First-principles data

Task: estimate the transition-state theory on rev-vdW-DF2//r2SCAN+rVV10 (no better than guessing on published processes) result for the initial uptake of bis(ethylcyclopentadienyl)ruthenium after the inhibitor acetylacetone (enol) (100 Pa; a full layer wherever it stays) on adsorbate-free Co(0001) against model SiOCH (methylated a-SiO₂, 2.8 Si-bound CH₃ and 1.4 OH per square nanometre) (precursor at 10 Pa) (remark: this method missed its lab check on sticking probabilities; first steps on ideal surfaces, not a film's selectivity; one patch of a glass that a learned potential made; the slab may have a lower form; this approach missed its lab check on selectivity; uptake on Co(0001) may be too high; uptake on SiOCH may be too high).
Answer: log10[uptake rate on Co(0001) / uptake rate on SiOCH] at 250 °C -6.1 and log10[uptake rate on Co(0001) / uptake rate on SiOCH] at 350 °C -5.8